{"compound": "CrPt", "space_group": "P4/mmm", "method": "RPA@PBEsol", "remark": "doubtful: it includes the strain energy of another functional's geometry", "formation energy [eV atom⁻¹]": -0.21}